Crystal  Symmetry  Theory  Remark  Result
Cs2SrCaH6  Fm-3m  BEEF-vdW  -  hole conductivity effective mass (directional harmonic mean) 1.150 m0
Ba1 I6 Sn2  R$\bar{3}$m, no. 166  TASK  -  hole conductivity effective mass (directional harmonic mean) 1.565 m0
ordered In$_{0.8}$Al$_{0.2}$N  Imm2, no. 44  HISS  -  hole conductivity effective mass (directional harmonic mean) 0.780 m0
CuBiO4  I-4  GGA-PBEsol  doubtful: the gap is so narrow that the bands may be inverted  hole conductivity effective mass (directional harmonic mean) 3.631 m0
CsBe4As3  P4/mmm  r²SCAN  -  hole conductivity effective mass (directional harmonic mean) 0.281 m0; isotropic shear modulus μ (Hill approximation) 37.21 GPa; modulus of elasticity (Hill average) 89.32 GPa; C$_{11}$ 135.8 GPa; C$_{12}$ 7.41 GPa
Li1 Mg1 O3 Tl1  Imm2, no. 44  GGA-PBEsol  doubtful  hole conductivity effective mass (directional harmonic mean) 1.765 m0
ordered BaGe$_{0.5}$Si$_{0.5}$N$_{2}$  I$\bar{4}$, no. 82  r²SCAN  -  hole conductivity effective mass (directional harmonic mean) 1.030 m0
Cd2 O6 Sr1 W1  C2/m, no. 12  GGA-PBEsol  -  hole conductivity effective mass (directional harmonic mean) 2.080 m0; isotropic shear modulus μ (Hill approximation) 36.81 GPa; modulus of elasticity (Hill average) 100.1 GPa; ν (Hill average) 0.360; polycrystalline P-wave velocity 4.837 km s⁻¹
Bi1 Cs1 Te2  R$\bar{3}$m, no. 166  GGA-PBEsol  doubtful  hole conductivity effective mass (directional harmonic mean) 0.623 m0
Ag1 Se2 Y1  P$\bar{4}$2$_{1}$m, no. 113  r²SCAN  -  hole conductivity effective mass (directional harmonic mean) 0.559 m0
Li1 Nb1 Pt1 Zn1  F$\bar{4}$3m, no. 216  rSCAN  -  hole conductivity effective mass (directional harmonic mean) 0.235 m0
K2BaMo2O8  R-3m  r²SCAN  doubtful  hole conductivity effective mass (directional harmonic mean) 4.289 m0
O6 Pb1 Si1 Te1  P312, no. 149  r²SCAN  -  hole conductivity effective mass (directional harmonic mean) 0.651 m0
ordered Ga$_{0.4}$In$_{0.4}$Al$_{0.2}$N  R$\bar{3}$m, no. 166  LMBJ  doubtful  hole conductivity effective mass (directional harmonic mean) 0.815 m0
Na2Li2PtO4  C2/m  mBEEF  doubtful: the cell isn't fully relaxed  hole conductivity effective mass (directional harmonic mean) 2.456 m0
Al3 As1 Sb2  P6$_{3}$mc, no. 186  LDA  doubtful: the gap is so narrow that the bands may be inverted  hole conductivity effective mass (directional harmonic mean) 0.195 m0
ordered In$_{0.25}$Ga$_{0.75}$Te$_{0.25}$Se$_{0.25}$S$_{0.5}$  Cm, no. 8  r²SCAN+D3(BJ)  -  hole conductivity effective mass (directional harmonic mean) 0.341 m0; highest zone-center phonon frequency of the computed cell 333.9 cm-1; ΔE$_{mix}$ vs. Cm Ga$_{4}$TeSeS$_{2}$ and Cm In$_{4}$TeSeS$_{2}$ 21.43 meV per atom
ordered Ba$_{0.25}$Sr$_{0.5}$Ca$_{0.25}$S  Cmmm, no. 65  r²SCAN+D4  -  hole conductivity effective mass (directional harmonic mean) 0.572 m0
Be1 Na1 P1  P$\bar{6}$m2, no. 187  GGA-PBEsol  -  hole conductivity effective mass (directional harmonic mean) 0.590 m0; isotropic shear modulus μ (Hill approximation) 34.87 GPa; modulus of elasticity (Hill average) 85.85 GPa; C$_{11}$ 178.3 GPa; C$_{12}$ 41.38 GPa
BeAg2SiS4  I-4  TASK  -  hole conductivity effective mass (directional harmonic mean) 0.998 m0
ordered Mo$_{0.75}$W$_{0.25}$O$_{3}$  Pm, no. 6  GGA-PBEsol  doubtful  hole conductivity effective mass (directional harmonic mean) 1.551 m0
BaPbTe2  R3m  LDA  -  hole conductivity effective mass (directional harmonic mean) 1.048 m0
In2Ga2AsSb3  Pm  HISS  -  hole conductivity effective mass (directional harmonic mean) 0.091 m0
Mg2PbSeS2  C2/m  GGA-PBEsol  -  hole conductivity effective mass (directional harmonic mean) 0.374 m0; isotropic shear modulus μ (Hill approximation) 37.10 GPa; modulus of elasticity (Hill average) 93.80 GPa; highest zone-center phonon frequency of the computed cell 325.2 cm-1; ΔE$_{mix}$ vs. P$\bar{3}$m1 Mg$_{2}$PbS$_{3}$ and P$\bar{3}$m1 Mg$_{2}$PbSe$_{3}$ 5.609 meV per atom; ν (Hill average) 0.264
Hf1 N2 Zn1  I$\bar{4}$2d, no. 122  mTASK  doubtful  hole conductivity effective mass (directional harmonic mean) 1.036 m0
K2N3I  P4/mbm  r²SCAN  doubtful  hole conductivity effective mass (directional harmonic mean) 1.098 m0
Be1 Mg1 P4 Pb2  I$\bar{4}$, no. 82  LDA  doubtful: the gap is so narrow that the bands may be inverted  hole conductivity effective mass (directional harmonic mean) 0.106 m0
Al2 As1 O8 Sb1  Cmmm, no. 65  GGA-PBEsol  -  hole conductivity effective mass (directional harmonic mean) 1.285 m0; isotropic shear modulus μ (Hill approximation) 134.1 GPa; modulus of elasticity (Hill average) 334.2 GPa; ν (Hill average) 0.246; polycrystalline P-wave velocity 8.570 km s⁻¹
Pb4CdS3Se2  I4mm  TASK  -  hole conductivity effective mass (directional harmonic mean) 0.290 m0
Cl3 Cs1 Rb2  P$\bar{3}$m1, no. 164  GGA-PBEsol  doubtful  hole conductivity effective mass (directional harmonic mean) 1.647 m0
Hg2 In3 Li3 Te8  P$\bar{4}$, no. 81  r²SCAN  -  hole conductivity effective mass (directional harmonic mean) 0.311 m0
B2 Ga1 P2 Sb1  P3m1, no. 156  GGA-PBEsol  doubtful: the gap is so narrow that the bands may be inverted  hole conductivity effective mass (directional harmonic mean) 0.233 m0